{"compound": "layer of O atoms adsorbed on the (10-12) surface of TaSi2 terminated by Si", "system": "9.8 O atoms per nm²", "method": "r2SCAN+rVV10 on rescaled rev-vdW-DF2 geometries", "remark": "the same calculation in rev-vdW-DF2 missed its lab check on pure metals; metastable, as a structure with one of the layer's atoms under the surface lies lower", "mean adsorption energy per O atom (O taken from gaseous H2O minus H2, negative if exothermic) [eV]": -1.57}